Computed values

1. near-interface V_O–F complex for SiO2 on strain-relaxed Si0.25Ge0.75(001), d_int = 0.0 Å (in a-SiO2, from interface #1): HISS (remark: one site in one model; shallow levels aren't counted; its depth differs with its charge) preferred charge state in the p-type limit (Fermi level at the Si0.25Ge0.75 VBM) 1 e, thermodynamically stable charge state at EF = E_CBM in Si0.25Ge0.75 -1 e